Formula & Symmetry & System & Method & Remark & Result \\
\hline
densified SiO$_2$ glass & - & reaction Si-O + HF → Si-F + H-O of one molecule with one Si-O bond, bond with min. E$_{TS}$ among those tested & r2SCAN on r2SCAN+rVV10 geometries & barely checked against measurements; the glass is a bond-switching model; probably about 0.2 eV too low, to judge by coupled cluster on molecules & reaction barrier measured from the molecule's most stable state beside the bond 0.57 eV \\
one Ru atom on free-standing pristine monolayer 1T-HfS2 & - & where it lands & r2SCAN+rVV10 & this method missed its lab check & perpendicular distance from the mid-plane of the sheet 2.09 Å \\
amorphous InGaZnO$_4$ surface bearing 6.9 OH groups per nm² & - & reaction HfCl4 → HfCl3* + Cl* at a full inhibitor layer of (dimethylamino)trimethylsilane (bound by SiMe3(NMe2) + H* → SiC3H9* + C2H7N; 3.4 per nm²), A = 1.16 nm² per cell & optB88-vdW//r2SCAN+rVV10 & not checked against measurements; from a constrained structure, not a true saddle; one patch of a glass that a learned potential made; the slab has a lower form & energy of the transition state with respect to the separated reactants 1.01 eV; ΔE‡ (from the adsorbed state) 1.50 eV; ΔE$_{TS}$ = E$_{TS}$(with inhibitor) − E$_{TS}$(without inhibitor), best site on each surface 2.70 eV \\
BO/Mo$_3$Si(110) (Si-terminated) & - & - & rev-vdW-DF2 & - & net Bader charge of the adsorbate -1.03 e; ΔWF on adsorption, 1.35 nm² per adsorbate 0.19 eV; highest harmonic wavenumber of the adsorbate 1213 cm⁻¹ \\
bixbyite Y$_2$O$_3$ & - & Si–vacancy defect pair (Si$_{\mathrm{Y}}$–V$_{\mathrm{Y}}$), charge -2, C1 symmetry, local vibrational mode: the 3rd highest of 4, mainly a stretch of O-Si & HSE06 at r2SCAN's lattice & its lab check passed, but had no case like this & mode frequency (harmonic) 765 cm⁻¹ \\
interstitial F at the Σ5 (310)[001] symmetric tilt grain boundary in L12 Al3Sc & - & most stable interstitial site, one solute atom per 1.06 nm² & r2SCAN & not checked against measurements & segregation energy relative to an interstitial site in bulk Al$_3$Sc (negative = favourable) -1.47 eV \\
O/TiN(111) (1 ML in bulk-continuation N sites, 1/3 of the O present as OH) & - & F atom (bonded to Ti of the surface; one of 2 alike) of reacted SF6 (split into F4S (with no bond to the surface) and 2 × F (on Ti)), at a coverage of 1.08/nm² & RPBE ΔSCF on r2SCAN+rVV10 geometries & its lab check passed, but had no case like this; an idealized termination; other products may be lower & E$_B$(F 1s) (E$_F$ = 0, calibrated to one experimental line) 684.61 eV \\
Ca-substituted perovskite SrHfO$_3$ (6 Ca on Sr sites per 8 formula units) & - & one quasi-random supercell, stress: none, space group: P21/m, pseudocubic axes: a ≤ b ≤ c & LDA & the same calculation in PBEsol on the r2SCAN+rVV10 structure missed its lab check & clamped-ion permittivity ε$_∞$,a 4.43; optical dielectric constant along the b axis 4.48; high-frequency dielectric constant along c 4.51 \\
bare rutile SnO2(110) & - & ordered monolayer of the thiol C4H10S (R-SH → RS* + H*, R = butyl, H* on a surface anion), molecules packed at 2.33 per nm², 1 to a cell & r2SCAN+rVV10 on rev-vdW-DF2 geometries & this kind of calculation missed its lab check; sensitive to the slab's thickness; such changes were mostly too negative & work function shift ΔΦ on coating (vacuum-level step, excluding band bending) -1.31 eV \\
Ru (0001), bare & - & tricarbonyl(2,3-dimethylbutadiene)ruthenium adsorbed on a full inhibitor layer of acetic acid (bound by AcOH → C2H3O2* + ½ H2; 7.6 per nm²), less one molecule per cell,, A = 1.57 nm² per cell & r2SCAN+rVV10 & - & closest C···H contact, C of the molecule to H of an inhibitor 2.50 Å; height of the precursor Ru atom above the topmost heavy atom of the undisturbed layer 2.6 Å; net Bader charge of the adsorbed molecule -0.01 e \\
Ta in place of one Rh atom in the top plane of the stepped Rh(211) surface & - & - & r2SCAN+rVV10 on rescaled rev-vdW-DF2 geometries & the same calculation in rev-vdW-DF2 missed its lab check on pure metals; the slab may have a lower magnetic state & substitution energy of Ta for Rh relative to bulk Ta and bulk Rh -1.48 eV; segregation energy E$_{seg}$ with respect to the same type of site at a depth of 4.5 Å (negative if this site is favoured) 0.47 eV \\
gaseous CoCl2(PMe3) & - & name: dichloro(trimethylphosphine)cobalt & ωB97M-V//ωB97X-D3(BJ) & - & lowest-energy spin multiplicity 4 \\
cubic diamond (C) & - & Ga–vacancy pair (Ga$_{\mathrm{C}}$–V$_{\mathrm{C}}$), in the lowest-energy configuration along its migration path & r2SCAN & depends on the cell's size; this method missed its lab check & lowest eigenvalue of the elastic dipole tensor in charge state -2, with the Fermi level at the VBM (positive for lattice expansion) -11.5 eV; intermediate principal component of the defect elastic dipole in charge state -2, Fermi energy at the valence-band maximum, positive for a defect that expands the host 27.0 eV; largest eigenvalue of the defect force-dipole tensor at charge -2, with the Fermi level at the valence band edge (positive when the defect expands the lattice) 34.2 eV \\
amorphous In2O3 & - & O vacancy (charge +1; the missing O was bonded to 3 In; nearest metals In at 1.9 Å, In at 2.0 Å, In at 2.9 Å, In at 3.6 Å and In at 3.7 Å) & r2SCAN & not checked against measurements; a learned potential made the glass; it may ionize in a larger cell; this form is never the stable one in HSE06 & rms EPR linewidth ΔB$_{rms}$ (whole pattern, In, Ga and H hyperfine structure) 271.3 mT; overall ESR hyperfine broadening from In, Ga and H nuclei (standard deviation σ, single dominant nucleus excluded) 142.9 mT; participation ratio (PR) of the spin density as a fraction of a roughly 180-atom cell 0.068 \\
HfN & #225 & O bound to the Hf vacancy, O uptake from H$_2$O with H$_2$ evolution, at a site bordered by 3 Hf and 4 N, counting the cost of creating the vacancy by moving one Hf to its elemental phase & r2SCAN+rVV10 on rescaled r2SCAN geometries & not checked against measurements; a site further from the vacancy may bind it more & dissolution energy neglecting zero-point vibrations 3.11 eV; energy of solution corrected for zero-point vibrations using r2SCAN frequencies 2.92 eV \\
NbCl$_5$ on the Si(100)-(2×1):H surface, one H on every dimer atom & - & adsorbed without dissociation, 0.85/nm² & r2SCAN+rVV10 & - & net Bader charge of the adsorbate -0.14 e; vacuum level shift upon adsorption 0.34 eV \\
non-crystalline In-Zn oxide of metal composition In:Zn = 1:3 & - & O atom (bonded to 1 In and 2 Zn at 1.88 to 2.12 Å), no defects, quench #2 & LAK on r2SCAN geometries & such values missed their lab check; a learned potential made the glass & ¹⁷O QCC (C_Q) 3.30 MHz \\
ZrO2 & Pca21 & N on O's site, on the 4a site with 3 Zr + 1 O neighbours at a mean 2.23 Å & DD-RSH-CAM & a further charge may be stable; the carriers may be the host's own; a charge may not be stable; this method missed its lab check & highest stable charge state 5 e \\
AlSb & F-43m & Hf on Al's site, with the pure elements as reservoirs & HSE06 & a hybrid suits this metal reservoir poorly; not checked against measurements & formation energy ΔE$_f$ with the Fermi level at the center of the bandgap 1.62 eV; equilibrium charge state for a mid-gap Fermi level 1 e; defect formation energy at the valence band maximum (q = +1) 0.74 eV; defect formation energy at the valence band maximum (q = 0) 1.81 eV; defect formation energy at the valence band maximum (q = -1) 3.41 eV \\
beta-Si$_3$N$_4$ & - & Si-site Pt (Pt$_{\mathrm{Si}}$) & DD-RSH-CAM & - & zero-phonon line energy E$_{ZPL}$ for capture of a hole by the defect with charge -2 3.69 eV; relaxation energy for hole capture in charge state -2 0.76 eV; mean phonon energy E$_{ph}$ for capture of a hole by the -2 charge state 89 meV; classical nonradiative hole-trapping barrier (defect charge -2 before capture) 2.84 eV; free-to-bound emission peak (radiative hole capture, initial q = -2) 2.93 eV; photoluminescence linewidth at 300 K for recombination of a valence-band hole with the defect in charge state -2 0.63 eV \\
sublimation 1/2 Al2(C9H10NO)2(Me)4(s) → AlC11H16NO(g) (C9H10NO has SMILES [O-]C1CCCc2cccnc21) & - & molecular crystal, space group C2, 1 formula unit per primitive cell, an ordered model of a disordered crystal & r2SCAN-D4//rev-vdW-DF2 & the same calculation in rev-vdW-DF2 missed its lab check on differences between like compounds & static sublimation energy without vibrational contributions 156.0 kJ/mol; enthalpy of sublimation at 298 K, estimated as the static sublimation energy minus 2RT 151.1 kJ/mol \\
reaction Al(CH3CH(CH2)CH3)(CH3)* → Al(CH3CH(CH2)CH3)* + CH3* on Al-terminated γ-TiAl(110) & - & - & harmonic transition-state theory on rev-vdW-DF2 & this method missed its lab check on barriers & log10 of the forward rate constant in s⁻¹ at 200 °C 11.7; log10 of the forward rate constant in s⁻¹ at 300 °C 11.9; log10 of the forward rate constant in s⁻¹ at 400 °C 12.0; log10 of the backward rate constant in site⁻¹ s⁻¹ at 300 °C and unit coverages 10.5 \\
oxygen interstitial defect in a-In-Zn-O, In/Zn = 5/1 & - & site with a peroxo group for q = 0, binding Zn (1.95 Å) and In (2.36 Å) through one O, Zn (2.12 Å) and In (2.15 Å) through the other & HISS & a learned potential made the glass; not checked against measurements, and a related check on crystals missed; one site in one model & E$_{CBM}$ - E(0/−2) 0.67 eV; E(0/−2) - E$_{VBM}$ 2.14 eV \\
C$_2$H$_2$/NiAl(110) with mixed Al/Ni termination & - & - & RPBE//rev-vdW-DF2 & the same calculation in rev-vdW-DF2 missed its lab check on binding energies & harmonic Gibbs free energy of adsorption at 10 Pa and 200 °C -0.20 eV; harmonic Gibbs free energy of adsorption at 10 Pa and 300 °C 0.06 eV; harmonic Gibbs free energy of adsorption at 10 Pa and 400 °C 0.31 eV \\
gas-phase dissociative electron attachment e⁻ + ZnMeBr → ZnBr⁻ + CH3 & - & - & r2SCAN-D4//ωB97X-D3(BJ) & not checked against measurements & thermodynamic energy threshold E$_{thr}$ at 0 K 0.82 eV \\
HfF$_4$(100) facet & - & reaction Hf* + 4 F* + 4 Si(CH3)3(OCH3)(g) → Hf vacancy + Hf(OCH3)4(g) + 4 SiF(CH3)3(g) at a top Hf atom (originally bonded to 6 F), surface area of 1.52 nm² per cell & r2SCAN+rVV10 & this method missed its lab check on which materials etch & overall ΔE per removed atom 3.34 eV \\
amorphous organosilicate dielectric (SiCOH) averaging 0.67 methyl groups per silicon atom (simulated as Si$_{27}$C$_{18}$O$_{45}$H$_{54}$) & - & reaction Si-O + H2 → Si-H + H-O of one molecule with one Si-O bond, single typical site: bond length 1.61 Å, Si under attack with 4 O neighbors, departing O with 2 Si neighbors and a bond angle of 145° & r2SCAN+rVV10 & the glass is a bond-switching model & ΔZPE of the pre-reaction complex (vs. free molecule + bare glass) 0.03 eV; transition-state ΔZPE with respect to the free molecule and the bare glass 0.13 eV; change in zero-point energy on reaction (from the free molecule and the empty glass) 0.25 eV \\
bare Ir(111) & - & C atom (bonded to O and 2 C, and to Ir of the surface; C-O 1.39 Å, C-C 1.49 to 1.53 Å, C-surface Ir 2.15 Å) of intact adsorbed hexafluoroacetylacetone (enol), coverage 0.98 per nm² & PBEsol ΔSCF on r2SCAN+rVV10 geometries & its lab check passed, but had no case like this & E$_B$(C 1s) (E$_F$ = 0, calibrated to one experimental line) 285.52 eV \\
an isolated pair of neutral O and Cl atoms & - & lowest electronic state found & scalar-relativistic r2SCAN & - & E$_{HOMO}$ at R = 0.35 Å -3.95 eV; E$_{HOMO}$ at R = 0.4 Å -3.88 eV; E$_{HOMO}$ at R = 0.45 Å -3.90 eV; E$_{HOMO}$ at R = 0.5 Å -4.28 eV; E$_{HOMO}$ at R = 0.6 Å -4.80 eV; E$_{HOMO}$ at R = 0.7 Å -3.75 eV \\
Si0.5Ge0.5(100)-(2×1), with one Cl on each dimer atom & - & etch step (*Si)SiCl3 + HCl(g) → *SiH + SiCl4(g) (HCl breaking the last Si-Si back bond; once the site has reacted with 2 HCl), 1.22 nm² cell & HSE06-D3(BJ)//r2SCAN+rVV10 with a CCSD(T) cluster correction & r2SCAN+rVV10 missed its lab check on barriers; a higher saddle may lie on the way; a lower path may exist; includes the strain of a crowded layer; one random arrangement of the alloy & ΔE‡ relative to the adsorbed state 2.22 eV; E$_{TS}$ − E$_{separated}$ reactants 2.04 eV; reverse activation barrier relative to the adsorbed products 3.94 eV; overall energy barrier, desorption included (largest energy rise from any state to any later state) 2.22 eV \\
one fluorine atom on free-standing single-layer hexagonal BN containing a single boron vacancy & - & at the penetration transition state & rev-vdW-DF2 on r2SCAN+rVV10 geometries & - & size of the largest atomic moment that opposes the main one (in its PAW sphere) 0.58 μB; size of the largest atomic moment (in its PAW sphere) 0.58 μB \\
monoclinic HfO2 & P21/c & C on O's site, threefold O site, charge -2, no free-carrier scattering, 1e20 defects/cm³, averaged over directions & r2SCAN + T-matrix and Boltzmann transport & this method missed its lab check on dopants that give free carriers; the host's anharmonic force constants fit less well than usual & κ$_L$ (300 K, defect mass perturbation only) 13.0 W/(m K) \\